DFT results

PBEsol+DMFT predicts that half-Heusler TiPtGe (-0.75% uniaxial strain along [110]) has a largest long-lived d-shell local moment in the paramagnetic state of 0.000 Bohr magnetons and a largest instantaneous d-shell moment m_inst of 1.573 Bohr magnetons.